When In on Hf's site next to a vacancy of O in monoclinic HfO2 (P21/c) (on the O site with 3 Hf neighbours at a mean 2.08 Å, net spin 1 μB at charge 0 and 0 μB at charge -1) is calculated with DFT-r2SCAN (remark: one charge is never the lowest (negative U); such values missed their lab check), the relaxation energy (charge 0, from the geometry of charge -1) is 1.37 eV and the relaxation energy (charge -1, from the geometry of charge 0) is 1.41 eV.

When H_{i}–Ga_{Si} in low quartz (SiO2) (net spin 1 μB at charge -1 and 0 μB at charge -2, in a metastable form at charge -1) is calculated with HISS (remark: one charge is never the lowest (negative U); the pair isn't bound at some charges; such values missed their lab check), the relaxation energy (charge -1, from the geometry of charge -2) is 2.75 eV and the relaxation energy (charge -2, from the geometry of charge -1) is 2.65 eV.

We ran DD-r2SCAN on the point defect Ir_{i} in β-Si3N4 (P63/m, No. 176) (net spin 1 μB at charge -2 and 0 μB at charge -3, in a metastable form at charge -2) (remark: one charge is never the lowest (negative U); such values missed their lab check) and found that its relaxation energy (charge -2, from the geometry of charge -3) is 1.15 eV, its Huang Rhys factor (charge -2, from the geometry of charge -3) is 37, its effective phonon energy (charge -2, along the -2/-3 configuration coordinate) is 27 meV, its relaxation energy (charge -3, from the geometry of charge -2) is 1.35 eV, its Huang Rhys factor (charge -3, from the geometry of charge -2) is 40 and its effective phonon energy (charge -3, along the -2/-3 configuration coordinate) is 30 meV.

When the point defect F_{C} in 4H-SiC (on the quasi-cubic site of C, net spin 0 μB at charge +1 and 1 μB at charge 0) is calculated with DFT-r2SCAN (remark: from an extrapolated curve; such values missed their lab check), the relaxation energy (charge 0, from the geometry of charge +1) is 0.50 eV and the Huang Rhys factor (charge 0, from the geometry of charge +1) is 12.